Computed values

r2SCAN molecular dynamics gives the recoil ejection of TiO from the surface of initially bare TiN(100), then modified (N replaced by 2 O: 1.4 per nm²) (kick along the outward normal to the group TiO as a whole, which has 4 Ti-N and 1 Ti-O bonds to the surface and whose Ti lies 1.65 Å below the highest atom, 0.71 nm² cell at 0 K, one trajectory after a recoil of 7.51 eV) a surface-normal KE of TiO at 170.93 fs of 0.26 eV.